Calculated properties

Task: estimate the r²SCAN result for Ag4Cu5 [No. 139].
Answer: bulk modulus 126 GPa

Q: What does r²SCAN give for Tm10In3Bi3 [P-62m]?
A: The bulk modulus is 66 GPa.